formula & symmetry & theory & remark & result \\
\hline
CrB-type vanadium monoboride & Cmcm & DFT (r2SCAN) & not checked against measurements & electron-phonon coupling constant λ 0.201; λtr along the a axis 0.197; λtr (∥ b) 0.205; transport EPC constant λtr (c axis) 0.202; logarithmic mean phonon energy, ω_log 42.6 meV \\
CsCl-type LuPd & Pm-3m & DFT (PBEsol) & not checked against measurements; the phonons aren't converged & electron-phonon coupling constant λ 0.286; electron–phonon transport coupling parameter 0.346; logarithmic mean phonon energy, ω_log 9.22 meV \\
YMgCu4 & F-43m & DFT (r2SCAN) & not checked against measurements & electron-phonon coupling constant λ 0.254; electron–phonon transport coupling parameter 0.255; logarithmic mean phonon energy, ω_log 15.7 meV \\
cubic ScNi2Ga & Fm-3m & DFT (PBEsol) & not checked against measurements; the phonons aren't converged & electron-phonon coupling constant λ 0.438; electron–phonon transport coupling parameter 0.506; logarithmic mean phonon energy, ω_log 11.8 meV \\